DFT results

With DFT-HSE06, we obtain for Hf₂ZrSiO₈ (I4̄2m) a theoretical band gap of 5.92 eV.